DFT results

- Mo4Se3 (space group R-3m): DFT (r2SCAN) heat of formation 0.10 eV per atom